DFT results

La4PO4Cl [C2/m] was studied in GGA-PBE, where its volume per atom equals 20.8 Å^3/atom.

HZO (HfZrO₄) [C2/m] was studied in HSE06@PBE, where its calculated E_gap equals 5.47 eV.

Within GGA-PBE, Rb2PbSnBr6 [P4/mmm] is found to have a directionally averaged hole effective mass (harmonic mean) of 0.110 mₑ.

Within PBE+D3(BJ), PbCdAg₂ [F-43m] is found to have a calculated E_gap of 0.00 eV.